Calculated properties

Crystal; System; Theory; Remark; Log10 of the net rate per site in s⁻¹, ignoring competing reactions (150 °C); Log10 of the net rate per site in s⁻¹, ignoring competing reactions (250 °C); Log10 of the net rate per site in s⁻¹, ignoring competing reactions (350 °C)
a-Si3N4 slab terminated by NH2 (4.3 nm⁻²) and NH (4.3 nm⁻²); "reaction N-H* + HfCl4 → N-HfCl3* + HCl at a full inhibitor layer of benzenethiol (bound by PhSH + NH2* → C6H5S* + NH3; 3.4 per nm²), 1.16 nm² slab cell, gas phase at 10 Pa"; transition-state theory on rev-vdW-DF2//r2SCAN+rVV10; "not checked against measurements; its edge-sharing tetrahedra may be unusually reactive; one patch of a glass that a learned potential made; the slab has a lower form; with estimated vibrations"; -17.8; -14.7; -12.7
a-SiO2 with an OH site density of 4.1 sites/nm²; "reaction Ru(PhEt)(Et-chd) → Ru(PhEt)* + Et-chd (Ru(PhEt)(Et-chd) = (1-ethyl-1,4-cyclohexadiene)(ethylbenzene)ruthenium) at a full inhibitor layer of trimethoxy(propyl)silane (bound by Si(nPr)(OMe)3 + H* → SiC5H13O2* + CH4O; 2.8 per nm²), less one molecule per cell,, 1.45 nm² slab cell, gas phase at 10 Pa"; transition-state theory on optB88-vdW//r2SCAN+rVV10; "not checked against measurements; no saddle was found; one patch of a glass that a learned potential made; the products lie above the transition state; the slab has a lower form; with estimated vibrations"; -25.1; -19.4; -15.6